* β-Ga₂O₃, substitutional Ca impurity at the Ga site (Ca_Ga), charge +1, spin 1, on the Ga site with 6 O at a mean 2.00 Å, about C1 symmetry, nucleus: Ca with 6 O at 2.16 to 2.31 Å, part of the defect, 2.31 Å from the atom with the most spin: DD-PBE0 on HSE06 geometries ⁴³Ca quadrupolar coupling constant C_Q -3.37 MHz, Voronoi atomic spin population ρ -0.002 electrons